DFT results

According to SOGGA, a hafnium-on-vanadium substitution (Hf_V) in monoclinic F6Na3V (on 1 of 4 sublattice sites) has a net spin magnetisation per cell of 7 Bohr magnetons and a largest single-site spin moment (m_max) of 2.155 Bohr magnetons.
According to LDA, a neutral aluminum vacancy defect (Vac_Al) in AlF5KRb (space group Pmmm, No. 47) (32-atom simulation cell) has a net spin magnetisation per cell of 2.997 Bohr magnetons and a largest single-site spin moment (m_max) of 0.517 Bohr magnetons.
According to optPBE-vdW, an antimony-on-selenium substitution (Sb_Se) (2-fold site) in PbSe3 (space group Pnma, No. 62) (on 1 of 24 sublattice sites) has a net spin magnetisation per cell of 0.926 Bohr magnetons and a largest single-site spin moment (m_max) of 0.180 Bohr magnetons.
According to r²SCAN, a neutral arsenic vacancy defect (Vac_As) in Al6AsP4Sb (space group Pm, No. 6) (48-atom simulation cell) has a net spin magnetisation per cell of 1 Bohr magnetons and a largest single-site spin moment (m_max) of 0.194 Bohr magnetons.
At the r²SCAN level, an arsenic-on-sulfur substitution (As_S) (next to 4 Bi) in Bi2S4Sr (space group Cmcm, No. 63) (on 1 of 16 sublattice sites) shows a net spin magnetisation per cell of 1 Bohr magnetons.
At the r²SCAN level, a neutral oxygen vacancy defect (Vac_O) (site 4 of 4) in BaO9Sr2Ti3 (space group P4/mmm, No. 123) (30-atom simulation cell) (remark: doubtful: the moment doesn't fit the electron count, so bands are partly filled on this k-mesh) shows a net spin magnetisation per cell of 1.342 Bohr magnetons and a largest single-site spin moment (m_max) of 0.139 Bohr magnetons.
According to r²SCAN, a neutral O vacancy (next to 2 Ir and 4 Li) in Li3IrO4 (space group P-1) (32-atom cell) has a net spin magnetisation per cell of 0.000 Bohr magnetons and a largest single-site spin moment (m_max) of 0.978 Bohr magnetons.
According to r²SCAN, a nitrogen-on-oxygen substitution (N_O) (site 3 of 3) in Na2O3Te (space group P2_1/c, No. 14) (on 1 of 24 sublattice sites) has a net spin magnetisation per cell of 1 Bohr magnetons and a largest single-site spin moment (m_max) of 0.660 Bohr magnetons.
According to optB88-vdW, a bromine-on-oxygen substitution (Br_O) in O1-NiO2 (space group P-3m1, No. 164) (with 8.33% bromine) has a net spin magnetisation per cell of 1 Bohr magnetons and a largest single-site spin moment (m_max) of 0.204 Bohr magnetons.
At the r²SCAN level, As substituting for Ge in Al2GeS (space group I-42d) (1 in 8) (remark: doubtful) shows a net spin magnetisation per cell of 0.162 Bohr magnetons and a largest single-site spin moment (m_max) of 0.002 Bohr magnetons.
According to LDA, a titanium-on-aluminum substitution (Ti_Al) in AgAlMg2Te4 (space group I-42m, No. 121) (on 1 of 5 sublattice sites) has a net spin magnetisation per cell of 0.999 Bohr magnetons and a largest single-site spin moment (m_max) of 0.884 Bohr magnetons.
According to WC, Se substituting for Br in KSrBr3 (space group R-3) (4.17% Se) has a net spin magnetisation per cell of 1 Bohr magnetons and a largest single-site spin moment (m_max) of 0.360 Bohr magnetons.
According to rVV10, a tellurium-on-chlorine substitution (Te_Cl) in CClO2Pb (space group C2/m, No. 12) (on 1 of 8 sublattice sites) has a net spin magnetisation per cell of 0.997 Bohr magnetons and a largest single-site spin moment (m_max) of 0.394 Bohr magnetons.
According to DSH, a germanium-on-indium substitution (Ge_In) in Ba2In2O5 (space group P4/mmm, No. 123) (with 25% germanium) (remark: doubtful) has a net spin magnetisation per cell of 0.500 Bohr magnetons and a largest single-site spin moment (m_max) of 0.046 Bohr magnetons.
According to GGA-PBEsol, a neutral magnesium vacancy defect (Vac_Mg) (site 1 of 3) in CdMg3O8Zn4 (space group P3m1, No. 156) (48-atom simulation cell) (remark: doubtful: the moment doesn't fit the electron count, so bands are partly filled on this k-mesh) has a net spin magnetisation per cell of 1.693 Bohr magnetons and a largest single-site spin moment (m_max) of 0.278 Bohr magnetons.
According to r²SCAN, a tellurium-on-copper substitution (Te_Cu) in AgCu2PS4 (space group Pmn2_1, No. 31) (on 1 of 8 sublattice sites) has a net spin magnetisation per cell of 1 Bohr magnetons and a largest single-site spin moment (m_max) of 0.230 Bohr magnetons.
At the HSEsol level, Mg substituting for V in ZnVAlO4 (space group Imma) (1 in 4) shows a net spin magnetisation per cell of 5 Bohr magnetons and a largest single-site spin moment (m_max) of 1.657 Bohr magnetons.
According to r2SCAN+D3(BJ)-ATM, a titanium-on-yttrium substitution (Ti_Y) in CuO8W2Y (space group P2/c, No. 13) (on 1 of 4 sublattice sites) has a net spin magnetisation per cell of 1 Bohr magnetons and a largest single-site spin moment (m_max) of 0.690 Bohr magnetons.
According to rev-vdW-DF2, a beryllium-on-gallium substitution (Be_Ga) in beta-GaSe (space group P6_3/mmc, No. 194) (with 6.25% beryllium) (remark: doubtful) has a net spin magnetisation per cell of 0.170 Bohr magnetons and a largest single-site spin moment (m_max) of 0.013 Bohr magnetons.
At the r²SCAN level, neutral antisite manganese on the tellurium sublattice (Mn_Te) (7-fold site) in K6MnTe4 (space group P6_3mc, No. 186) (44-atom simulation cell) (remark: doubtful: the moment doesn't fit the electron count, so bands are partly filled on this k-mesh) shows a net spin magnetisation per cell of 23.5 Bohr magnetons and a largest single-site spin moment (m_max) of 4.517 Bohr magnetons.
According to HSE06, a neutral As vacancy (site 2 of 4) in Ga6Al2As7Sb (space group Pmm2) (32-atom cell) (remark: doubtful) has a net spin magnetisation per cell of 0.000 Bohr magnetons and a largest single-site spin moment (m_max) of 0.000 Bohr magnetons.
At the r²SCAN level, a rhenium-on-cobalt substitution (Re_Co) in AlCoMn2 (space group F-43m, No. 216) (on 1 of 8 sublattice sites) (remark: doubtful) shows a net spin magnetisation per cell of 62 Bohr magnetons and a largest single-site spin moment (m_max) of 3.682 Bohr magnetons.
At the r²SCAN level, neutral antisite tin on the niobium sublattice (Sn_Nb) in FeLiNbSn (space group F-43m, No. 216) (32-atom simulation cell) (remark: doubtful) shows a net spin magnetisation per cell of 1 Bohr magnetons and a largest single-site spin moment (m_max) of 1.290 Bohr magnetons.
At the LDA level, a neutral phosphorus vacancy defect (Vac_P) (site 1 of 6) in AlGa2In3P6 (space group Pm, No. 6) (24-atom simulation cell) (remark: doubtful: the moment doesn't fit the electron count, so bands are partly filled on this k-mesh) shows a net spin magnetisation per cell of 0.555 Bohr magnetons and a largest single-site spin moment (m_max) of 0.127 Bohr magnetons.
At the r2SCAN+D4 level, a neutral Li interstitial in RbLiTeCl6 (space group P312) (27-atom cell) shows a net spin magnetisation per cell of 1 Bohr magnetons and a largest single-site spin moment (m_max) of 0.140 Bohr magnetons.
At the r²SCAN level, a beryllium-on-silicon substitution (Be_Si) (site 1 of 2) in kyanite (Al2O5Si) (on 1 of 4 sublattice sites) shows a net spin magnetisation per cell of 2 Bohr magnetons and a largest single-site spin moment (m_max) of 0.506 Bohr magnetons.
According to optPBE-vdW, a selenium-on-oxygen substitution (Se_O) in IrO6Sr4 (space group R-3c, No. 167) (on 1 of 24 sublattice sites) has a net spin magnetisation per cell of 4 Bohr magnetons and a largest single-site spin moment (m_max) of 0.617 Bohr magnetons.
According to LDA, a neutral chlorine vacancy defect (Vac_Cl) (1-fold site) in Cl3TlZn (space group C2/m, No. 12) (30-atom simulation cell) has a net spin magnetisation per cell of 1 Bohr magnetons and a largest single-site spin moment (m_max) of 0.432 Bohr magnetons.
At the PBEsol+SOC level, a tungsten-on-antimony substitution (W_Sb) in Sb2Se2Te (space group R-3m, No. 166) (on 1 of 14 sublattice sites) (remark: doubtful: the moment doesn't fit the electron count, so bands are partly filled on this k-mesh) shows a net spin magnetisation per cell of 2.754 Bohr magnetons, a largest single-site spin moment (m_max) of 1.650 Bohr magnetons and a largest orbital moment magnitude on any atom of 0.114 Bohr magnetons.
According to r2SCAN+rVV10, a bismuth-on-vanadium substitution (Bi_V) in O4TiV (space group Pmc2_1, No. 26) (on 1 of 4 sublattice sites) has a net spin magnetisation per cell of 2 Bohr magnetons and a largest single-site spin moment (m_max) of 0.680 Bohr magnetons.
According to PBEsol+U, a lead-on-antimony substitution (Pb_Sb) in a sheet of Br2CoO3Sb2 (with 25% lead) (remark: not the ground state) has a net spin magnetisation per cell of 7 Bohr magnetons and a largest single-site spin moment (m_max) of 2.957 Bohr magnetons.
At the optB88-vdW level, a gold-on-tungsten substitution (Au_W) in AlO4W (space group C2/m, No. 12) (on 1 of 6 sublattice sites) shows a net spin magnetisation per cell of 1 Bohr magnetons and a largest single-site spin moment (m_max) of 0.479 Bohr magnetons.